Task: estimate the PET-OMAD-S (machine-learned potential) result for C4NbTa2Ti in P2/m.
Answer: formation enthalpy -0.8 eV atom⁻¹

Q: What does PET-OMAD-S (machine-learned potential) give for Ba3NBi in Pm-3m?
A: The formation enthalpy is -0.8 eV atom⁻¹.

Q: What does r2SCAN meta-GGA give for BaBiPd2Sb in Pmm2 (remark: doubtful: it includes the strain energy of another functional's geometry)?
A: The formation enthalpy is -0.8 eV atom⁻¹.

Q: What does GGA-PBEsol give for O2SnZn in Cm?
A: The formation enthalpy is -1.4 eV atom⁻¹.

Task: estimate the GGA-PBEsol result for GeHfO8SiTi in I-4m2.
Answer: formation enthalpy -2.5 eV atom⁻¹

Q: What does SevenNet-l3i5+D3(BJ) (machine-learned potential) give for a free-standing 2D crystal of MoS2Se2W in Cm (1 layer)?
A: The formation enthalpy is -0.7 eV atom⁻¹.

Task: estimate the SevenNet-l3i5 (machine-learned potential) result for corundum-type Ti2O3 in R-3c.
Answer: formation enthalpy -2.9 eV atom⁻¹
Measurements on it find a formation enthalpy of -1500 kJ/mol, or -3.1 eV/atom (298 K).

Q: What does PET-OMAD-S (machine-learned potential) give for Ba2Sb2Zn in Ibam?
A: The formation enthalpy is -0.9 eV atom⁻¹.

Task: estimate the r2SCAN meta-GGA result for GeSiW in Pmmn (remark: doubtful: it includes the strain energy of another functional's geometry).
Answer: formation enthalpy -0.1 eV atom⁻¹

Q: What does DFT-LDA give for orthorhombic GeNi in Pnma?
A: The formation enthalpy is -0.4 eV atom⁻¹.

Q: What does PBE+D3(BJ) give for Bi2Sb4SeTe5 in P3m1?
A: The formation enthalpy is -0.2 eV atom⁻¹.

Q: What does PBE+D3(BJ) give for Zn2SeTe in P3m1 (remark: doubtful: it includes the strain energy of another functional's geometry)?
A: The formation enthalpy is -0.5 eV atom⁻¹.

Task: estimate the GGA-PBEsol result for α-PbO2-type GeO2 in Pbcn.
Answer: formation enthalpy -1.7 eV atom⁻¹
In the lab, GeO2 (phase not stated) shows a formation enthalpy of -580 kJ/mol (298 K).

Q: What does rSCAN give for SeTe in C2 (remark: doubtful: it includes the strain energy of another functional's geometry)?
A: The formation enthalpy is 0.0 eV atom⁻¹.

Task: estimate the MACE-MPA-0 (machine-learned potential) result for MnFeCo6Pt2Ni6 in I-42m.
Answer: formation enthalpy 0.0 eV atom⁻¹

Q: What does PET-OMat-S (machine-learned potential) give for a free-standing 2D crystal of Bi5SbSeTe8?
A: The formation enthalpy is -0.2 eV atom⁻¹.